Calculated properties

Task: estimate the r2SCAN result for orthorhombic dimanganese boride (133).
Answer: E_vac − EF 4.35 eV

Task: estimate the r2SCAN+U result for diiron nickel tetraoxide (Ima2, no. 46).
Answer: net spin moment 1.14 μB/atom
In experiments on NiFe2O4 (inverse spinel, Fd-3m), the saturation moment per atom is 0.329 μB (0 K).

Task: estimate the r2SCAN+rVV10 result for Ba5TeS4 (P63/mmc).
Answer: net spin moment 0.00 μB/atom

Task: estimate the r2SCAN+rVV10 result for Si3ON3Cl (P21/c, no. 14) (spin-unpolarized).
Answer: calculated minimum direct band gap 4.71 eV

Q: What does r2SCAN give for ZnHfO3 (Imma)?
A: The net spin moment is 0.00 μB/atom.

Task: estimate the r2SCAN result for Al5Ni6Zr2 (Pm-3, no. 200).
Answer: mean atomic volume 13.5 Å3/atom

Q: What does r2SCAN+rVV10 give for pyrite-type copper disulphide (210)?
A: The surface formation energy is 0.64 J/m².

Task: estimate the a test of r2SCAN's magnetic order (no splitting calculated) result for monoclinic chromous sulfide.
Answer: mean AM spin splitting at the HSE06 level 0.000 eV